Compound	System	Theory	Remark	Result
MeOH adsorbed on dried amorphous SiO2, with strained, exposed Si and 1.4 free OH per nm²	coverage 0.69 per nm², intact	rev-vdW-DF2//r2SCAN+rVV10	the same calculation in r2SCAN+rVV10 missed its lab check; one small patch, and a learned potential made the glass; the surface is metastable, as it has a lower form	Ead (negative values indicate attraction to the surface) -1.19 eV
AlCl₃ adsorbed on single-layer MoSe₂ without a substrate	coverage 0.66 per nm², intact	r2SCAN+rVV10	not checked against measurements; counts from the monomer, though the vapour can be largely dimers	Ead (negative values indicate attraction to the surface) -0.78 eV
HF adsorbed on Si(111), with one OH on each top Si atom	coverage 0.87 per nm², intact	RPA+rSE@PBEsol//r2SCAN+rVV10	not checked against measurements; an idealized termination	Ead (negative values indicate attraction to the surface) -0.76 eV
CO adsorbed on the Mo(110) surface precovered with 5.3 × 10^14 C atoms/cm²	1.12 nm² cell	optB88-vdW//rev-vdW-DF2	the same calculation in rev-vdW-DF2 missed its lab check on clean surfaces; the surface itself rearranges; the layer has a lower arrangement that the search missed	adsorption energy, with more negative values meaning stronger binding -2.21 eV; ΔΔE_ads vs. clean surface (positive = weaker binding) -0.31 eV
WF₆ adsorbed on H-terminated 4H-SiC(0001), with one H on each top Si atom	coverage 1.02 per nm², intact	r2SCAN+rVV10	not checked against measurements	Ead (negative values indicate attraction to the surface) -0.22 eV
CH₃CCH* on the Ni-terminated δ-Ni₂Si(100) surface (axes b < a < c)	-	RPBE//rev-vdW-DF2	the same calculation in rev-vdW-DF2 missed its lab check	adsorption energy, with more negative values meaning stronger binding -1.13 eV; formation energy (reference species: CH₄(g), H₂(g)) 3.84 eV
benzene adsorbed on β-Si3N4(0001) with 6.0 NH2 and 6.0 NH per nm²	coverage 0.67 per nm², intact	r2SCAN+rVV10	not checked against measurements	Ead (negative values indicate attraction to the surface) -0.37 eV
adsorbed HCHO on bare Cu(111)	coverage 1.14 per nm², intact	r2SCAN+rVV10	this method missed its lab check	Ead (negative values indicate attraction to the surface) -0.55 eV
MgCp2 adsorbed on Ir(111), with a quarter layer of O in fcc hollows (2×2)	coverage 0.98 per nm², intact	r2SCAN+rVV10	not checked against measurements; partly dissociated, with a bond stretched by over 18%	Ead (negative values indicate attraction to the surface) -2.35 eV
TiCl₄ adsorbate on the (110) face of chlorinated rutile TiO₂, 2.6 terminal Cl/nm² and 2.6 bridging Cl/nm²	coverage 0.87 per nm², intact	HSE06-D3//r2SCAN+rVV10	not checked against measurements; depends on the slab's thickness	Ead (negative values indicate attraction to the surface) -0.90 eV
Zn(iPr)2 adsorbed on hydroxylated α-Al2O3(0001), with 15.3 bridging OH per nm²	coverage 0.73 per nm², intact	rev-vdW-DF2//r2SCAN+rVV10	not checked against measurements	Ead (negative values indicate attraction to the surface) -0.69 eV
HCHO(ads) on Si-terminated WSi₂(112), tetragonal phase	-	RPBE//rev-vdW-DF2	the same calculation in rev-vdW-DF2 missed its lab check	adsorption energy, with more negative values meaning stronger binding -1.27 eV; formation energy relative to CH₄(g), H₂O(g) and H₂(g) 1.10 eV